Calculated properties

[PBEsol ΔSCF on r2SCAN+rVV10 geometries] (110) surface of molybdenum with a 2×1 superstructure of oxygen in threefold hollows at half-monolayer coverage, surface Mo atom (bonded to 2 O, H and 10 Mo; 1.1 Å below the adsorbate-free surface's top heavy atom) beside reacted SiHMe3 (split into C3H9Si (on O) and H (on Mo)), surface coverage 0.89 nm⁻² (remark: its lab check passed, but had no case like this; other products may be lower): binding energy E_b of the molybdenum 3d5/2 level with respect to the Fermi energy after calibration to one experimental line = 228.24 eV, Mo 3d5/2 chemical shift referenced to the substrate's own Mo 3d5/2 line = 0.35 eV